Computed values

nitrogen vacancy (V_N) in the vicinity of the Si4O5N2/Si(001) interface (d = 0.6 Å into Si from interface 1, 3 bonded Si neighbours) was studied in r2SCAN (remark: one site in one model; shallow levels aren't counted; the carrier is trapped on other atoms nearby), where its stable charge state at the Si VBM equals 0.00 e and its most stable charge state for a Fermi level at the Si conduction-band edge equals -1 e.

A surface Ta atom (bonded to 6 N; 2.9 Å below the surface's top heavy atom; one of 12 alike) of bare θ-TaN(0001), ending in Ta was studied in PBEsol ΔSCF on r²SCAN+rVV10 geometries (remark: its lab check passed, but had no case like this), where its Ta 4f7/2 binding energy shift relative to the substrate peak equals -0.13 eV.